Q: What does r2SCAN+rVV10 give for La4N2Te3 [C2/m]?
A: The Bader partial charge averaged over La sites is 1.78 e, the Bader partial charge averaged over N sites is -1.67 e and the Bader partial charge averaged over Te sites is -1.26 e.

Task: estimate the r2SCAN+rVV10 shifted to the HSE06 gap result for CsRbSiSeS2 [C2/m].
Answer: long-wavelength index of refraction 1.94, electronic part of the relative permittivity (εel) 3.77, real refractive index (589 nm) 2.00, zero-frequency electronic birefringence Δn(0) 0.127, birefringence at a wavelength of 589 nm 0.153 and Abbe no. 22

Q: What does r2SCAN+rVV10 give for La5As4Br [I4/m]?
A: The spectral extent of optical hyperbolicity is 0.00 eV and the mean imaginary part of the interband dielectric function from 800 to 2500 nm is 1.2.

Task: estimate the DFT-r2SCAN result for Na3Li2AtO6 [C2/m].
Answer: energy above the convex hull 3 meV/atom, calculated density 4.78 g/cc and spin-orbit-corrected formation energy per atom -1.369 eV/atom